Simulation summary

r2SCAN meta-GGA predicts that Pb2Sb2O4BrCl in Amm2 has an average distance d_avg from Cl to the 16 nearest atoms of 3.566 Å.